crystal & space group & method & bulk elastic modulus [GPa] \\
\hline
CoPt$_{4}$Pd & P4/mmm & PET-OMat-S (machine-learned potential) & 204 \\
Tl$_{3}$In$_{2}$I$_{5}$ & C2/m & PET-OMat-S (machine-learned potential) & 14 \\